{"formula": "(010) MgCd₄STe₄ surface", "sg": "Cm", "case": "4.6 Å film", "xc": "DFT-r2SCAN", "calculated minimum direct band gap [eV]": 2.595}
{"formula": "cadmium zinc chloride (CdZnCl₄)", "sg": "C2/m", "case": "two-dimensional structure, 2 layers", "xc": "PET-OMAD-S+D3(BJ) (machine-learned potential)", "cleavage energy Ecl [J/m²]": 0.30}
{"formula": "(100) Al₂BN₃ surface", "sg": "Cmc2₁", "case": "13.4 Å film", "xc": "DFT-PBE", "calculated VBM–CBM gap [eV]": 2.87}
{"formula": "(010) Cd₂ZnSeTe₂ surface", "sg": "Imm2", "case": "4.4 Å film", "xc": "PBE0@PBE", "conduction band minimum below the vacuum level [eV]": 3.08}
{"formula": "tungsten sulfide (WS₂)", "sg": "P6₃/mmc", "xc": "GLLB-SC", "electron effective mass m* [m0]": 0.52}
{"formula": "zinc-blende GaSb", "sg": "F-43m", "case": "neutral Ga vacancy, 32-atom cell", "xc": "DFT-PBE", "remark": "doubtful", "total spin moment ms of the cell [μ_B]": 0.000, "largest on-site spin moment [μ_B]": 0.000}
{"formula": "Pb₇S₆Se", "sg": "C2/m", "case": "Sᵢ⁰ defect, 28-atom cell", "xc": "HSE06@PBE", "calculated largest energy gap near the Fermi level [eV]": 0.785, "calculated gap between the highest occupied and lowest unoccupied levels [eV]": 0.785}
{"formula": "Ge₃Si", "sg": "P6̄m2", "xc": "DFT-r2SCAN", "unit-cell parameter a [Å]": 3.958, "cell parameter along the c axis [Å]": 12.97}
{"formula": "ullmannite-type PdSbS", "xc": "DFT-PBE", "near-Fermi-level density of states (DOS, window half-width ≈ 0.4 eV) [states/eV per atom]": 0.401}
{"formula": "platinum tin molybdenum selenide (PtSnMoSe₆)", "sg": "R3", "xc": "DFT (LDA)", "remark": "doubtful: it includes the strain energy of another functional's geometry", "E_f [eV per atom]": -0.32}
{"formula": "GeSi₃C₃Sn", "sg": "P3m1", "case": "Sb_Ge defect, 1 in 4", "xc": "DFT-r2SCAN", "near-Fermi-level density of states (DOS, window half-width ≈ 0.4 eV) [states/eV per atom]": 0.167}
{"formula": "(110) Cu surface", "case": "5.0 Å film", "xc": "SevenNet-l3i5 (machine-learned potential)", "surface energy per unit area [J/m²]": 1.55, "experimental value": "Cu (Fm-3m): mean surface energy 1.725 J/m² (crystal-vapor)"}
{"formula": "HfZrN2", "sg": "P-6m2", "case": "neutral N vacancy, 36-atom cell, from the pure elements", "xc": "DFT-PBEsol", "E_form [eV]": 3.72}
{"formula": "Hf4TiN5", "sg": "I4/mmm", "case": "neutral Hf vacancy (site 2 of 2), 50-atom cell, from the pure elements", "xc": "DFT-r2SCAN", "remark": "doubtful: it includes the strain energy of another functional's geometry", "E_form [eV]": 1.70}
{"formula": "barium tin hafnium oxide (BaSnHf₂O₆)", "sg": "Pmm2", "xc": "DFT-PBEsol", "V/N [Å3/atom]": 14.2}
{"formula": "Pd₂TeSeS₂", "sg": "P2₁", "xc": "DFT-PBE", "remark": "doubtful: it includes the strain energy of another functional's geometry", "ΔE_mix vs. Pca21 PdSeS and Pca21 PdTeS [meV/atom]": 8.917}